Computed values

[PBEsol on rescaled r2SCAN geometries] TaC [Fm-3m], freestanding (111) thin film (t = 0.64 nm), 5-atomic-layer slab with two Ta-terminated surfaces (remark: this method missed its lab check on elements' work functions): workfunction ϕ = 4.95 eV
[ωB97X-D3(BJ)] the reactant complex of the gas-phase protolysis WO(CH3O)2F2 + CH3OH → WO(CH3O)3F + HF, singlet: S − ΣS(free reactants) at 298 K, 1 bar = -172.7 J/(mol K), total Hirshfeld charge of the reactant 1 fragment = -0.18 e
[r2SCAN+rVV10 on r2SCAN geometries] a-SiO2 surface with 4.1 Si-CH3 moieties per nm², one impact of a neutral 15 eV Ar atom, polar angle 0°, aim offset 0.1 Å from the middle of the largest open gap between the top atoms, incoming line 1.83 Å from O (1.7 Å below top) and 1.53 Å from O (2.5 Å below top), 0 K substrate, at the moment the projectile feels the largest force (remark: not checked against measurements; one trajectory, not a mean; a learned potential made the glass): potential energy relative to the slab at rest and the projectile at infinity = 7.01 eV
[r2SCAN-D4//ωB97X-D3(BJ)] gaseous MnCp(CO)(N2), name: carbonyl(cyclopentadienyl)(dinitrogen)manganese (remark: not checked against measurements; a ground state's spin is unsure): vertical electron affinity EA_v = 0.87 eV, adiabatic EA = 1.28 eV
[HSE] extra O atom at an interstitial site near the amorphous HfO2/amorphous In2O3 interface, charge-dependent bonding (0: 3 Hf + 1 O, -2: 3 Hf), 3.4 Å within a-HfO2 from interface 2 (remark: one site in one model; its depth differs with its charge): total spin magnetic moment (q = -2) = 0.00 μ_B, closest-neighbor bond length of the O atom, to Hf, charge state -2 = 2.038 angstrom, q_IAO(O), charge state -2 = -0.74 e
[LAK with a full core hole on r2SCAN geometries] amorphous In-Ga-O with In:Ga = 3:1, O atom (neighbours Ga at 1.86 Å (which has 4 O), Ga at 2.09 Å (6 O), In at 2.19 Å (6 O), In at 2.40 Å (6 O)), quenched sample #6, defects: none, rearranged to lower energy, broadening: 1 eV, energy calibration: measured ZnO peak (remark: not checked against measurements; a learned potential made the glass): σ_peak (O K-edge absorption, 1st of 6 peaks) = 0.75 Mb, peak absorption cross section at the oxygen K edge (2nd peak out of 6) = 0.75 Mb, O K-edge absorption cross section at the 3rd of 6 peaks = 0.79 Mb, peak absorption cross section σ_peak at the oxygen K edge (4th peak out of 6) = 0.91 Mb, peak absorption cross section σ_peak at the oxygen K edge (5th peak out of 6) = 0.52 Mb, peak absorption cross section σ_peak at the oxygen K edge (6th peak out of 6) = 0.38 Mb
[r2SCAN+rVV10] fluorine-terminated m-ZrO2(-111) with a F surface density of 18.0 nm⁻², ligand transfer F* + CCl4 → Cl* + CFCl3, which hands Cl to a top Zr atom (originally bonded to 5 F and 3 O), periodic surface cell, 1.33 nm² in area (remark: this method missed its lab check on barriers; the saddle may be that of another motion; the starting site has a lower form; the surface is metastable, as it has a lower form): E_a from the adsorbed state = 0.91 eV, TS energy relative to separated reactants = 0.45 eV, E_a,reverse relative to an intermediate = 0.36 eV
[rev-vdW-DF2] clean (110) surface of molybdenum, band of the antisymmetric deformation of CH3 bonded to Si (2 modes per cell) at the reacting site after the step SiHMe3 → SiMe3* + H*, computational cell 1.1 nm² in area (remark: not checked against measurements; the product may have lower forms): out-of-plane IR intensity per cell = 0.5 km/mol
[RPBE] single Sn adatom on clean RuO2(110), not reacted with the substrate (remark: the same calculation in r2SCAN+rVV10 missed its lab check; the slab's magnetism may be an artefact): binding energy relative to the free atom (positive = bound) = 3.29 eV
[r2SCAN ΔSCF on HSE06 geometries] a-HfO2/a-SiO2 stack, Si atom (bonded to 4 O at 1.61 to 1.67 Å; 3.8 Å from the defect's centre; 0.8 Å into the amorphous SiO2 from the interface) at interstitial O (charge +2; 1.8 Å into the amorphous HfO2 from the interface) in a stack (remark: atoms' shifts narrowly missed their lab check; one small model of the interface; includes a wider rearrangement of the stack; atoms move off their sites; the frozen core made Si's shifts 12% too large in test molecules): silicon 2p binding energy minus its average over the interior of the amorphous SiO2 lacking the defect = 0.66 eV
[RPBE//r2SCAN+rVV10] clean InN(11-20), reaction Ga(CH3)3(g) → Ga(CH3)2* + CH3* (dissociative adsorption; Ga(CH3)2 goes to the N atom and CH3 to the In atom) at two bonded surface atoms (bare In and bare N), 1.40 nm² cell (remark: r2SCAN+rVV10 missed its lab check on barriers; a barrierless path may exist): E_a from the adsorbed state = 0.07 eV, transition state energy with respect to the isolated reactants = -0.28 eV, ΔE‡_rev = 0.50 eV
[r2SCAN+rVV10] HBr adsorption on SH- and H-covered Ge(100)-2×1, one SH and one H per dimer, all SH on the same side of the row, not dissociated, surface concentration 0.78E14 cm-2: Bader charge on the adsorbate (net, positive for electron loss) = -0.09 e, vacuum level shift ΔE_vac due to adsorption = 0.20 eV
[ωB97M-V/SMD//B3LYP-D4] cleavage of the Si–Cl bond in the Si(SiH3)3–Cl cluster model of halogen-etched silicon by OH⁻ in aqueous solution, with 2 extra water molecules treated explicitly, 1 mol L⁻¹ etchant, direct pathway involving no adduct (remark: this method missed its lab check; no saddle was found, so a constrained structure stands in for it): activation free energy with respect to the isolated reactants at 25 °C (Si–Cl scission with Si–O formation and H transfer) = 32.7 kJ mol⁻¹
[HSE06+D3(BJ)//r2SCAN+rVV10] 4-atom Ta nanocluster on a bare rutile TiO2(110) support, lowest-energy isomer identified, without surface reaction (remark: the same calculation in r2SCAN+rVV10 missed its lab check; rests on an intact structure that is metastable against reacting with the surface; the program warned about an electronic state; depends on the slab's thickness): binding energy per atom relative to isolated adatoms (positive = bound) = 1.39 eV, E_b = (E_slab + n E_atom − E_cluster/slab)/n = 6.52 eV, dissociation energy into adsorbed 2-atom and 2-atom clusters = 2.06 eV
[rev-vdW-DF2 on r2SCAN+rVV10 geometries] hydrogenated amorphous silicon carbonitride (SiCN:H) with 21% H (modelled as Si46N32C26H28), reaction Si-C + HCl → Si-Cl + H-C of one molecule with one Si-C bond, at one 1.92 Å bond picked as typical, with the attacked Si bonded to 1 H, 1 N and 2 C, and the leaving C to 4 Si at angles of 97°, 111° and 119° to the bond (remark: the same calculation in r2SCAN+rVV10 missed its lab check on reaction energies; the glass is a bond-switching model; this glass's gap and easiest reactions may be those of defects; the molecule splits at another bond first): product-state energy with the free molecule plus empty glass as the zero of energy (negative = more stable) = 0.31 eV
[rev-vdW-DF2] β-Si3N4(0001) covered with NH2 (6.0 nm⁻²) and NH (6.0 nm⁻²), band of the C-C stretch of CH3 bonded to C (mixed with the rock of CH3 bonded to C; the higher in wavenumber of 2 such; 2 modes per cell) at the reacting site after the step N-H* + Hf(NEtMe)4 → N-Hf(NEtMe)3* + HNEtMe, computational cell 1.5 nm² in area (remark: such values missed their lab check in r2SCAN+rVV10; the product may have lower forms): intensity-weighted band centre (harmonic) = 1030 cm-1